Calculated properties

Within ωB97M-V/SMD//B3LYP-D4, OH⁻-mediated Si–Ge bond scission in the SiGe model cluster Si(GeH₃)₂F-GeH₃ in water (plus 3 explicit H2O, etchant conc. 1 M, proceeding associatively) (remark: this method missed its lab check; no saddle was found, so a constrained structure stands in for it) is found to have an electronic energy of the silicon–germanium bond cleavage transition state (TS2) referenced to the infinitely separated reactants of -86.5 kJ/mol.